{"formula": "NaLi2BiI6", "sg": "R3, no. 146", "xc": "HSE06", "calculated lowest direct bandgap [eV]": 3.530}
{"formula": "ScMo5", "sg": "C2/m, no. 12", "xc": "WC", "density of states N(E) averaged over approximately E_F ± 0.2 eV [states/eV per atom]": 0.698}